First-principles data

Formula & System & Theory & Remark & Result \\
\hline
F–Si bond scission of SiF* to F* + Si* over the Si termination of tetragonal MoSi$_2$(112) & - & rev-vdW-DF2 & this method missed its lab check; the surface itself rearranges & activation barrier from the adsorbed reactant 0.65 eV \\
reaction Rh(acac)(CO)2* → Rh(CO)2* + acac* on Rh(111) precovered with 23.5 B per nm² & 1.57 nm² cell, acac: acetylacetonate & rev-vdW-DF2 & this method missed its lab check on clean surfaces' barriers; the surface itself rearranges; the layer has a lower arrangement that the search missed; the saddle has no imaginary mode on a rigid slab; the search may have missed a lower arrangement of the layer & activation barrier from the adsorbed reactant 2.13 eV \\
surface reaction Al(CH$_3$)$_2$ClI* → Al(CH$_3$)$_2$I* + Cl* on the Al-terminated γ-TiAl(110) surface & - & r2SCAN+rVV10//rev-vdW-DF2 & the same calculation in rev-vdW-DF2 missed its lab check; a lower path, on which other bonds change too, may exist; the slab's lower magnetic state isn't used; a reactant or product has no intact minimum; further bonds break past the saddle & activation barrier from the adsorbed reactant 0.92 eV \\
BHBr$_2$* → BBr$_2$* + H* on Mo(111) & - & r2SCAN+rVV10//rev-vdW-DF2 & the same calculation in rev-vdW-DF2 missed its lab check; only an estimate, as no saddle converged; a reactant or product has no intact minimum; further bonds break past the saddle & activation barrier from the adsorbed reactant 0.72 eV; energy of the transition state relative to the gas-phase reactant -2.49 eV \\
loss of one H atom from adsorbed CoH(PF$_3$)$_4$ to the surface, forming Co(PF$_3$)$_4$* and H*, on Si-terminated CoSi$_2$(111) & - & optB88-vdW//rev-vdW-DF2 & the same calculation in rev-vdW-DF2 missed its lab check & activation barrier from the adsorbed reactant 0.88 eV; energy of the transition state relative to the gas-phase reactant 0.13 eV \\
reaction Ru(C2H5)Cp(CO)2* → Ru(cyclo[CCHCHCHCH])(C2H5)(CO)2* + H* on Ru(10-15) & - & RPBE//rev-vdW-DF2 & - & activation barrier from the adsorbed reactant 0.38 eV; energy of the transition state relative to the gas-phase reactant -0.31 eV \\
CH$_3$N(CH$_3$)CH$_2$C(CH$_3$)(O)O* → CH$_3$N(CH$_3$)CH$_2$C(CH$_3$)O* + O* on Cu(111) & - & r2SCAN+rVV10//rev-vdW-DF2 & the same calculation in rev-vdW-DF2 missed its lab check; the top lies below the separated reactants or products & activation barrier from the adsorbed reactant 0.35 eV \\
Al(N(CH$_3$)$_2$)3Cl* → Al(N(CH$_3$)$_2$)3* + Cl* on the Al/Ni-terminated NiAl(110) surface & - & r2SCAN+rVV10//rev-vdW-DF2 & the same calculation in rev-vdW-DF2 missed its lab check & activation barrier from the adsorbed reactant 0.67 eV \\
loss of one Br atom from adsorbed Al(C$_2$H$_5$)$_3$Br to the surface, forming Al(C$_2$H$_5$)$_3$* and Br*, on Al-terminated Al$_3$Ta(110) & - & r2SCAN+rVV10//rev-vdW-DF2 & the same calculation in rev-vdW-DF2 missed its lab check; the barrier may be too low, as DFT didn't follow the whole path & activation barrier from the adsorbed reactant 0.46 eV \\
surface reaction cyclo[CH(SiI$_3$)CHCHCHCH](ads) → cyclo[CH(SiI$_2$)CHCHCHCH](ads) + I(ads) on MnP-type RhSi(011) (Si termination, b < a < c setting) & - & r2SCAN+rVV10//rev-vdW-DF2 & the same calculation in rev-vdW-DF2 missed its lab check; the barrier may be too low, as DFT didn't follow the whole path & activation barrier from the adsorbed reactant 0.84 eV; energy of the transition state relative to the gas-phase reactant -1.30 eV \\
dissociation step SiH$_3$CH$_3$(a) → CH$_3$(a) + SiH$_3$(a) on the Si-terminated C49-TiSi$_2$(021) slab (bulk cell with a < c < b) & - & rev-vdW-DF2 & this method missed its lab check & activation barrier from the adsorbed reactant 1.45 eV; energy of the transition state relative to the gas-phase reactant 1.12 eV \\
reaction AlH(hfac)* → AlH* + hfac* on Al-terminated θ-CuAl2(001) & hfac: hexafluoroacetylacetonate & rev-vdW-DF2 & this method missed its lab check; the barrier may be too low, as DFT didn't follow the whole path; DFT didn't follow the whole path & activation barrier from the adsorbed reactant 1.29 eV \\